First-principles data

crystal, case, method, remark, result
perovskite SrTiO3 with 1 Ga for Ti and 1 Ta for Ti in 4 formula units, "lowest arrangement found, stress-free, space group P4", r2SCAN+rVV10, not checked against measurements, effective coordination number (ECN) of tantalum 6; greatest distance of any Ta atom from its ideal site 0.01 Å; average distance from Ga to its bonded neighbors 1.974 Å; shortest nearest-neighbour bond length at Ga sites 1.965 Å; effective coordination number (ECN) of gallium 6; greatest distance of any Ga atom from its ideal site 0.01 Å
anatase polymorph of TiO2 with 4 Al and 4 Ta incorporated substitutionally at Ti sites for every 8 formula units, "most stable ordering identified (P2/c), optimized at zero stress", r2SCAN+rVV10, not checked against measurements, effective coordination number (ECN) of tantalum 5.9; greatest distance of any Ta atom from its ideal site 0.10 Å; greatest distance of any O atom from its ideal site 0.05 Å
polar orthorhombic (Pca21) Hf0.5Zr0.5O2 with Ga on 3.12% of the cation sites and Ta on 3.12% of the cation sites, "stress-free, one quasi-random Hf15Zr15GaTaO64 cell", r2SCAN+rVV10, -, effective CN of Ta 6.5; mean bond length at Ta sites 2.043 Å; effective CN of O 3.4; mean bond length at O sites 2.128 Å
"Y,Ta:Hf0.5Zr0.5O2, orthorhombic Pbcn, 6.25% Y + 6.25% Ta on cation sites", "cell and ions relaxed to zero stress, single Hf14Zr14Y2Ta2O64 SQS cell", r2SCAN+rVV10, -, effective CN of Ta 5.7; mean bond length at Ta sites 1.986 Å; effective CN of O 2.8; mean bond length at O sites 2.084 Å
"Ga,Ta-codoped polar orthorhombic Hf0.5Zr0.5O2 (Pca2₁) with 6.25% Ga and 6.25% Ta on the cation sites", "cell and ions relaxed to zero stress, single Hf14Zr14Ga2Ta2O64 SQS cell", r2SCAN+rVV10, -, effective CN of Ta 6.5; mean bond length at Ta sites 2.037 Å; effective CN of O 3.3; mean bond length at O sites 2.118 Å
P21/c Hf0.5Zr0.5O2 co-doped with 6.25% Ta on the cation sublattice and 3.12% N on the anion sublattice, "cell and ions relaxed to zero stress, single Hf15Zr15Ta2O62N2 SQS cell", r2SCAN+rVV10, -, effective CN of Ta 6.5; mean bond length at Ta sites 2.059 Å; effective CN of Hf 6.7; mean bond length at Hf sites 2.128 Å; effective CN of Zr 6.7; mean bond length at Zr sites 2.141 Å